RPBE + defect scattering theory predicts that off-center H_Si in TiSi2 [Cmcm, #63] (the 4c Si site whose nearest neighbor is Si at 2.51 Å) (remark: not checked against measurements) has an average residual resistivity per at.% over crystal directions, dilute limit of 34.1 μΩ cm per at.%. ωB97M-V//ωB97X-D3(BJ) gives gaseous ZnH(tBu) (name: (tert-butyl)hydridozinc) (remark: not checked against measurements) an ionization energy without geometry relaxation of 8.66 eV and an adiabatic ionization potential of 7.98 eV. RPBE ΔSCF on r2SCAN+rVV10 geometries predicts that a Co atom (in C10H9Co2O4; bonded to 4 C and Co, and to 2 Al and Ru of the surface) of reacted dicobalt hexacarbonyl tert-butylacetylene (split into C10H9Co2O4 (on Al and Ru), 2 × CO (on Ru) and H (on Ru)) on bare RuAl(110) surface (coverage 1.00 per nm²) (remark: its lab check passed, but had no case like this; its calibration, in a metal, may not carry over; other products may be lower; less sure for a transition metal in a compound) has a Co 2p3/2 core-level binding energy relative to E_F (calibrated against one experimental peak) of 779.47 eV. rev-vdW-DF2//r2SCAN+rVV10 gives SiH3(NiPr2) on a clean germanium (100) surface, p(2×2) reconstruction with asymmetric (buckled) dimers (coverage 0.78 per nm², intact) (remark: the same calculation in r2SCAN+rVV10 missed its lab check) an E_slab+ads − E_slab − E_ads,free of -0.80 eV. B2GP-PLYP-D3(BJ)//ωB97X-D3(BJ) gives the gas-phase dissociation SnMe3(vinyl) → SnMe2(vinyl) + CH3 (remark: not checked against measurements) a bond dissociation energy at 0 K of 2.90 eV. r2SCAN+rVV10 gives a short-circuited Au(001)/BaTiO3(001)/Au(001) capacitor with a tetragonal P4mm film (17 cation planes thick, ending in TiO2, fcc Au strained to fit the film, abrupt single-domain model) (remark: not checked against measurements; sensitive to the k-mesh; carriers spilled into the film in r2SCAN+rVV10, so barriers and fields reflect a pinned band edge, not the interface) an out-of-plane E-field in the film (negative if depolarizing) of -0.5 MV/cm. r2SCAN + a Boltzmann size-effect model gives 4H-Ag ((10-11) top surface, current along [-12-10], single crystal with fully diffuse surfaces) an electrical resistivity as a 5 nm thin film at 295 K of 6.30 μΩ·cm, an electrical resistivity as a 10 nm thin film at 295 K of 4.40 μΩ·cm and an electrical resistivity as a 20 nm thin film at 295 K of 3.32 μΩ·cm. B3LYP-D4/C-PCM with no outer waters predicts that aqueous [TiF3(OH)2]⁻ (trigonal bipyramidal, singlet) has a distance from the most positive H to its bonded O atom of 0.970 angstrom, a zero-point energy of 82.1 kJ mol⁻¹ and a number of atoms coordinated to Ti of 5. ωB97M-V/SMD//B3LYP-D4 predicts that aqueous Ge-Si scission with F⁻ as the etching species (GeHF2-SiH3 cluster for SiGe) (3 further explicit waters, etchant at 1 mol/L, associative path) (remark: this method missed its lab check; B3LYP-D4 and ωB97M-V disagree, so the saddle may be misplaced; ωB97M-V's barriers for Ge and SiGe are far above those from measured etch rates) has a gas-phase ΔE_el part of the activation Gibbs energy at 25 °C of 48.0 kJ mol⁻¹, a continuum solvation contribution to the Gibbs energy of activation at 25 °C of 33.5 kJ mol⁻¹, a zero-point energy contribution to the Gibbs free energy of activation at 25 °C of 6.2 kJ mol⁻¹, a thermal correction to ΔH‡ at 25 °C (ZPE not included) of -2.6 kJ mol⁻¹ and an entropy term (-TΔS) of the free energy barrier at 25 °C of 60.6 kJ mol⁻¹. LAK on r2SCAN geometries gives Si3Ge in the P-4m2 structure with 1.04% substitution of Si by Al (3.8×10²⁰ cm⁻³) (ordered alloy, periodic array of neutral dopants, site beside 2 Si and 2 Ge, at the undoped r2SCAN lattice, site symmetry mm2, no spin-orbit coupling) (remark: not checked against measurements; another form is close in energy, and other methods may prefer it) an energy shift of the top of the valence band on doping, with the cores of the host atoms lined up of 0.077 eV, an unfolded spectral weight of the valence band maximum of 94 %, a percentage contribution of aluminum to the valence band maximum (VBM) of 2.1 %, a CBM shift upon doping, with host-core alignment of 0.026 eV, a retained spectral weight at the conduction band minimum (CBM) of 99 % and an Al share of the CB edge of 0.4 %. RPBE//rev-vdW-DF2 predicts that Ir(C2H4)2Cp adsorbed on Ir(211) precovered with 5.5 H per nm² (1.82 nm² cell) (remark: the same calculation in rev-vdW-DF2 missed its lab check on clean surfaces) has a formation energy (against Ir(C2H4)2Cp(g)) of 0.48 eV and an E_ads − E_ads(clean surface), positive if weaker of 1.38 eV. ωB97M-V//ωB97X-D3(BJ) gives anion dissociation (IrO2F⁻ → IrOF + O⁻, gas phase) (remark: not checked against measurements) a ΔE of dissociation at 0 K of 5.35 eV.